| compound | symmetry | functional | heat of formation [eV per atom] | experiment |
|---|---|---|---|---|
| CaLiMg2N4ScSr | P2_1/m, no. 11 | r²SCAN | -0.91 | - |
| 15R-CSi | - | r²SCAN | -0.30 | formation enthalpy = -65.6 kJ/mol (15R, 298 K) |